[LDA] chalcopyrite Ga0.5Al0.5N, (100) plane strained biaxially by +1.6%: calculated energy gap = 2.8 eV
[HSE] rhombohedral ZrHfPb2O6 (space group R3, #146): calculated smallest direct gap = 4.863 eV
[BEEF-vdW] rhombohedral Sc2As2STe5 (space group R3m, #160): mean atomic volume = 29 Å3/atom
[r²SCAN] monoclinic Pb2Cd4Se3STe2 (space group C2, #5): calculated energy gap = 1.3 eV